Computed values

When Cr2Sn (Fmmm) is calculated with r2SCAN meta-GGA, the largest atomic moment is 3.66 μB, the magnetisation is 0.00 T, the size of the spin polarisation at Fermi level is 0.00 % and the lead of parallel spins over the best other order is -463.3 meV per magnetic atom. We ran r2SCAN meta-GGA on orthorhombic MnMoN (Pmn2₁, #31) and found that its largest atomic moment is 3.11 μB, its magnetisation is 0.00 T, its size of the spin polarisation at Fermi level is 0.00 % and its lead of parallel spins over the best other order is -29 meV per magnetic atom. When AuVSe3 (P-3m1) is calculated with r2SCAN+rVV10 (remark: the magnetic order is undecided), the largest atomic moment is 1.18 μB, the magnetisation is 0.00 T, the size of the spin polarisation at Fermi level is 0.00 % and the lead of parallel spins over the best other order is 0.0 meV per magnetic atom. We ran r2SCAN meta-GGA on Sr4FeCu2ZnGe4 (P3m1) and found that its largest atomic moment is 2.97 μB, its magnetisation is 0.00 T, its size of the spin polarisation at Fermi level is 0.00 % and its lead of parallel spins over the best other order is -105.4 meV per magnetic atom.